Calculated properties

According to r2SCAN+U, HfV4O6 (space group C2/m) has a theoretical energy gap of 2.37 eV.
According to r2SCAN, In2O (indium suboxide) (space group Cccm, #66) has a theoretical energy gap of 0.00 eV.